DFT results

- amorphous InGaZnO4 of low density (4.75 g/cm³), Ga atom (bonded to 4 O; 3.51 Å from the defect) at an O vacancy (charge 0; the missing O was bonded to 2 In and 1 Zn; nearest metals Zn at 1.6 Å, In at 1.9 Å, In at 2.5 Å, Ga at 3.0 Å and Ga at 3.5 Å): LAK on r2SCAN geometries (remark: such values missed their lab check; a learned potential made the glass) quadrupole coupling C_Q of ⁷¹Ga -22.0 MHz